Calculated properties

Within HSE06@PBE, B4AlSb2As3 [Imm2] is found to have a theoretical E_gap of 1.18 eV.

The (100) facet of Cr2Tl [#139] (t_film = 7.6 Å) was studied in DFT-r2SCAN (remark: doubtful), where its electronic density of states near the Fermi level (within about 0.2 eV) equals 0.724 states/eV per atom.

Within r²SCAN+rVV10, the (100) facet of Pb4TeSSe2 [#139] (t_film = 9.2 Å) is found to have a theoretical minimum direct band gap of 0.561 eV.

Within PW91, CsCl-type rubidium bromide is found to have a theoretical minimum direct band gap of 4.373 eV. Measurements on RbBr (rocksalt, Fm-3m) find a band gap of 7.4 eV.